According to rev-vdW-DF2, the band of the antisymmetric Pt-C stretch of CH3 bonded to Pt (mixed with the skeletal bend at CH bonded to two C and Pt; 3 modes per cell) at the reacting site after the step Pt(MeCp)Me3 → C9H15Pt* + H* (Pt(MeCp)Me3 dissociates at a C-H bond of the ring's methyl) on Ru(0001) with a (2×2) O adlayer at quarter-monolayer coverage in hcp hollows (1.0 nm² cell) (remark: such values missed their lab check in r2SCAN+rVV10; the product may have lower forms) has an intensity-weighted harmonic frequency ΣI_iω_i/ΣI_i of 525 cm^-1.
According to rev-vdW-DF2, the band of the Si-O stretch of OH bonded to Si (mixed with the bend of OH bonded to Si; motion of the slab's own bonds; the higher in wavenumber of 2 such; 6 modes per cell) at the reacting site before the step O-HfCl3* + Me2NNH2 → O-HfCl2(NHNMe2)* + HCl (earlier: HfCl4 binds at O-H and loses Cl as HCl) on α-cristobalite SiO$_{2}$(101) surface with 4.9 single silanol groups per nm² (1.6 nm² cell) (remark: such values missed their lab check in r2SCAN+rVV10) has an intensity-weighted harmonic frequency ΣI_iω_i/ΣI_i of 918 cm^-1.
According to rev-vdW-DF2, the band of the twist of CH2 bonded to C and three Mo (mixed with the antisymmetric deformation of CH3 bonded to C; rock of CH3 bonded to C; one mode per cell) at the reacting site before the step Et* → CH2=CH2* + H* (earlier: Et is adsorbed alone) on bare Mo(110) surface (1.1 nm² cell) (remark: such values missed their lab check in r2SCAN+rVV10) has a harmonic wavenumber of 1131 cm^-1.
At the rev-vdW-DF2 level, the band of the O-H stretch of OH bonded to two Al (one mode per cell) at the reacting site after the step O-H* + RuCp2 → O-Ru(C5H5)* + CpH on hydroxylated (0001) surface of α-Al$_{2}$O$_{3}$ at a bridging OH coverage of 15.3 nm⁻² (1.4 nm² cell) (remark: such values missed their lab check in r2SCAN+rVV10; the product may have lower forms) shows a harmonic wavenumber of 3675 cm^-1.
According to r2SCAN+rVV10, a gain peak (mostly the bend of OH bonded to Ga and In) in the infrared difference spectrum (after less before, reacting groups only, field normal to the surface, 20 cm-1 line width) of the step O-MoO2Cl* + H2O → O-MoO2(OH)* + HCl (earlier: MoO2Cl2 binds at O-H and loses Cl as HCl) on amorphous InGaZnO$_{4}$ with a surface OH density of 6.9 nm⁻² (1.2 nm² cell) (remark: such values missed their lab check in r2SCAN+rVV10; one small patch, and a learned potential made the glass; the product may have lower forms) has a harmonic wavenumber of 1067 cm^-1.
At the HSE06 at r2SCAN's lattice level, substitutional P on the Ge site next to an interstitial F atom in zinc-blende SiGe (an ordered alloy, charge 0, C3v symmetry, local vibrational mode: the 2nd highest of 5, 2-fold degenerate) shows a harmonic vibrational frequency (64-site supercell, single k-point) of 447 cm^-1.
According to rev-vdW-DF2, the band of the antisymmetric deformation of CH3 bonded to N (12 modes per cell) at the reacting site after the step N-H* + Hf(NMe2)4 → N-Hf(NMe2)3* + HNMe2 on β-phase Si$_{3}$N$_{4}$ (10-10) surface with areal densities of 4.5 NH$_{2}$/nm² and 4.5 NH/nm² (1.3 nm² cell) (remark: such values missed their lab check in r2SCAN+rVV10; the product may have lower forms) has an intensity-weighted harmonic frequency ΣI_iω_i/ΣI_i of 1435 cm^-1.
At the DFT (r2SCAN) level, substitutional Na on the Ga site in gallium nitride (charge -2, C3v symmetry, local vibrational mode: the 6th highest of 7, mostly of atoms other than the defect's Na, in a phonon gap) (remark: its lab check passed, but had no case like this) shows a harmonic wavenumber of 498 cm^-1.
According to DFT (r2SCAN), Al on In's site next to W on In's site in bixbyite In2O3 [Ia-3] (charge +3, C1 symmetry, local vibrational mode: the only one found about its light atoms, mainly a stretch of O-Al) (remark: its lab check passed, but had no case like this) has a harmonic wavenumber of 668 cm^-1 and a harmonic frequency ω with an O atom 1.82 Å away from the defect's Al labeled as ¹⁸O instead of ¹⁶O of 653 cm^-1.
At the DFT (r2SCAN) level, a substitutional Sn dopant next to an interstitial Li atom in germanium (at the measured lattice, charge +1, C2v symmetry, local vibrational mode: the 3rd highest of 3) shows a harmonic wavenumber of 361 cm^-1, a harmonic vibrational frequency (64-site supercell, single k-point) of 354 cm^-1 and a harmonic frequency with ⁶Li replacing ⁷Li at the defect's Li site of 384 cm^-1.
According to PBEsol at r2SCAN's lattice, substitutional Ta on the Hf site next to an interstitial H atom in hafnium oxide [Pca2$_{1}$] (charge -3, C1 symmetry, local vibrational mode: the 3rd highest of 3) (remark: its lab check passed, but had no case like this; may lie within the host's longitudinal optical band) has a harmonic wavenumber of 772 cm^-1.
At the r2SCAN+rVV10 level, the band of the symmetric Sn-Cl stretch of Cl bonded to Sn (mixed with the motion of the slab's own bonds; 2 modes per cell) at the reacting site after the step SnCl4(g) → SnCl3* + Cl* (at two bonded surface atoms (bare Si and bare Si)) on otherwise H-covered Si(110) (1.3 nm² cell) (remark: the product may have lower forms; less sure, as it couples to atoms that were held) shows an intensity-weighted harmonic frequency ΣI_iω_i/ΣI_i of 354 cm^-1 and a harmonic frequency with H replaced by D of 349 cm^-1.
At the DFT (r2SCAN) level, a native C interstitial next to a native C interstitial in cubic diamond (carbon) (charge 0, C1 symmetry, further mode above the host's phonon bands: the 4th highest of 8 calculated, largest on a C with 4 C as neighbours) (remark: the defect has a further local mode, which wasn't calculated) shows a harmonic wavenumber of 1447 cm^-1.
At the r2SCAN+rVV10 level, a gain peak (mostly the O-H stretch of OH bonded to three Y) in the infrared difference spectrum (after less before, reacting groups only, field normal to the surface, 20 cm-1 line width) of the step O-H* + MoO2Cl2 → O-MoO2Cl* + HCl on hydroxylated bixbyite Y2O3(111), with 3.1 bridging OH per nm² (1.9 nm² cell) (remark: such values missed their lab check in r2SCAN+rVV10; the product may have lower forms) shows a harmonic wavenumber of 3823 cm^-1.
According to rev-vdW-DF2, the band of the symmetric Si-C stretch of CH3 bonded to Si (one mode per cell) at the reacting site after the step SiMe3Cl → SiMe3* + Cl* on bare TiN(100) (1.2 nm² cell) (remark: such values missed their lab check in r2SCAN+rVV10; the product may have lower forms) has a harmonic wavenumber of 587 cm^-1.